1. wurtzite GaN co-doped with Mg (16.7% of cation sites) and Hf (16.7% of cation sites), (0001) film at 0% biaxial strain, one quasi-random Ga32Mg8Hf8N48 cell, lowest unconstrained path found for polarization reversal in 48 formula units: HSE06 on r2SCAN+rVV10 geometries calculated band gap E_g (at the transition state) 2.91 eV
2. planar-constrained hexagonal h-Zn₀.₆₇Mg₀.₃₃O doped with Y on 12.5% of cation sites and charge-balanced by 6.25% cation vacancies, stress-free, one quasi-random Zn23Mg16Y6O48 cell: DFT-PBEsol (remark: the same calculation in HSE06 missed its lab check) calculated band gap E_g (counting any defect levels) 1.30 eV
3. ZrO₂:Na (Pca2₁, 6.25% cation-site substitution, 4.69% of O sites vacant for charge balance), stress-free, one quasi-random Zr30Na2O61 cell: DFT-HSE06 (remark: not checked against measurements) calculated band gap E_g (counting any defect levels) 5.22 eV
4. bilayer of H-MoSeTe (Se-Mo-Te from the bottom) on H-MoSeTe (Te-Mo-Se from the bottom) in AbA BaB stacking, sites lettered from the bottom, anions in capitals: HSE06 on r2SCAN+rVV10 geometries (remark: not checked against measurements) calculated band gap E_g 1.19 eV